Computed values

AlZn2SbO6 (No. 146) | MACE-MPA-0 (machine-learned potential) | cell volume per atom: 10.5 A^3/atom
IrCo6Ag5 (No. 65) | r²SCAN | formation energy: 0.37 eV atom⁻¹
NaTaF6 (No. 132), +6.75% [001]/[110] shear strain | r2SCANh | calculated smallest valence-to-conduction band gap at the same k-point: 7.948 eV
Pt4NiGa (No. 65), spin-polarized, FM | TM (remark: doubtful: it includes the strain energy of another functional's geometry) | formation energy: -0.35 eV atom⁻¹
NpPt2Ge2 (No. 139) | LDA (remark: not the ground state) | net magnetic moment μ: 0.79 μB/atom
C18H10S2 (P21/c) | PET-OMAD-S+D3(BJ) (machine-learned potential) (remark: without LO-TO splitting) | top zone-centre optical mode: 3101 cm^-1
ordered KTa0.25Nb0.75N2 (No. 81) | LDA | calculated band gap E_g: 2.20 eV
NiAu (No. 166), at the lattice parameters of PdAu | AM05 | calculated band gap E_g: 0.00 eV
CrC (No. 225), under biaxial strain of -2% in the (001) plane | LDA | N(E) within ~0.2 eV of E_F: 1.008 states/eV per atom | average band velocity magnitude at E_F: 3.241 10⁵ m/s
RhSi2 (No. 225) | r²SCAN | formation energy: -0.49 eV atom⁻¹
Ba2Mg4GaSn3 (No. 115), uniaxially strained by +0.5% along [001] | r²SCAN | calculated band gap E_g: 0.00 eV
Hf3NbAl12 (No. 229), at the lattice parameters of Ti3NbAl12 | HSE06 | N(E) within ~0.4 eV of E_F: 0.394 states/eV per atom